{"compound": "ErAuSn", "space_group": "P63mc", "method": "r²SCAN", "spin polarization near the Fermi level [%]": -94.24, "maximum atom-resolved spin moment [Bohr magnetons]": 2.827}